Computed values

- ZnGeN2 (11-20) [R3m], 4.8 Å thick film: PET-OMat-S+D3(BJ) (machine-learned potential) specific surface energy 1.63 J/m2
- TaNb2N3 (10-10) [R32], 5.9 Å thick film: PET-MAD-S 1.6 (machine-learned potential) specific surface energy 3.33 J/m2
- WGe2 [I4/mmm], (100) surface, 8.3 Å film: r2SCAN+rVV10 (remark: doubtful: it includes the strain energy of another functional's geometry) specific surface energy 2.33 J/m2
- rock-salt InN [Fm-3m], (001) surface, 20.9 Å film: DFT-PBE (remark: doubtful: it includes the strain energy of another functional's geometry) specific surface energy 0.66 J/m2
- AlGa2PAs2 (100) [Imm2], 8.0 Å thick film: DFT-r2SCAN (remark: doubtful: it includes the strain energy of another functional's geometry) specific surface energy 0.81 J/m2
- L12 Fe3Pd (111) [Pm-3m], 4.3 Å thick film: DFT-PBE specific surface energy 1.83 J/m2
- YSc2N3 (010) [Immm], 4.6 Å thick film: DFT-PBEsol specific surface energy 1.15 J/m2
- GeSiO4 [P2/c], (001) surface, 7.0 Å film: RPBE (remark: doubtful: it includes the strain energy of another functional's geometry) specific surface energy 0.93 J/m2
- FeB-type HfSi (100) [Pnma], 13.6 Å thick film: DFT-PBE (remark: doubtful: it includes the strain energy of another functional's geometry) specific surface energy 2.53 J/m2
- beta-tin Si [I41/amd], (001) surface, 8.6 Å film: DFT (LDA) (remark: doubtful: it includes the strain energy of another functional's geometry) specific surface energy 1.26 J/m2; vs experiment: Si (Fd-3m): surface energy = 1.24 J/m² (single crystal, solid-vapour)
- Cd2HgSTe2 [Imm2], (010) surface, 8.9 Å film: DFT (LDA) (remark: doubtful: it includes the strain energy of another functional's geometry) specific surface energy 0.32 J/m2
- In3Ga2Sb5 (100) [C2], 15.1 Å thick film: SevenNet-0+D3(BJ) (machine-learned potential) specific surface energy 0.61 J/m2
- MgTiCu2 [P4/mmm], (110) surface, 8.8 Å film: DFT-PBE specific surface energy 1.35 J/m2
- bcc Fe (110) [Im-3m], 10.0 Å thick film: MEAM (force field) specific surface energy 2.35 J/m2; vs experiment: Fe (Im-3m): mean surface energy = 2 J/m² (rounded value)
- InAlSb2 (11-20) [R3m], 11.2 Å thick film: DFT (LDA) (remark: doubtful: it includes the strain energy of another functional's geometry) specific surface energy 0.59 J/m2
- rock-salt CsCl (110), 7.5 Å thick film: DFT-PBE specific surface energy 0.19 J/m2
- Ti2C [Fd-3m], (001) surface, 8.6 Å film: DFT-PBE specific surface energy 1.93 J/m2
- CoFe (001) [Imma], 7.9 Å thick film: DFT-PBEsol specific surface energy 2.61 J/m2
- NbMo5 (010) [Cmmm], 6.7 Å thick film: DFT-PBE (remark: doubtful: it includes the strain energy of another functional's geometry) specific surface energy 2.99 J/m2
- ErRuNiSi2 (100) [I-4m2], 4.0 Å thick film: MACE-MPA-0 (machine-learned potential) specific surface energy 1.75 J/m2
- L10 MnGa (101), 10.9 Å thick film: DFT-PBEsol (remark: doubtful: it includes the strain energy of another functional's geometry) specific surface energy 1.67 J/m2
- CuPt-ordered InGaAs2 (11-20), 6.3 Å thick film: DFT-PBE specific surface energy 0.49 J/m2
- Y2Sc3N5 (010) [Immm], 9.3 Å thick film: DFT-PBEsol specific surface energy 1.15 J/m2
- MgCdS2 (11-20) [P3m1], 4.1 Å thick film: DFT-PBEsol specific surface energy 0.50 J/m2